Computed values

crystal	space group	theory	result
suzukiite (VBaSi2O7)	-	r2SCAN+U	Vzz at the Ba nucleus -9.10 ×10²¹ V/m²; Ba-site field-gradient asymmetry parameter 0.01; Ba quadrupolar coupling magnitude 51.9 MHz; highest-frequency Ba NQR line 26.0 MHz; Vzz at the V nucleus 8.02 ×10²¹ V/m²; V-site field-gradient asymmetry parameter 0.06
FeK3Cl5	I422	r2SCAN+U+rVV10	Vzz at the Fe nucleus 18.8 ×10²¹ V/m²; Fe-site field-gradient asymmetry parameter 0.31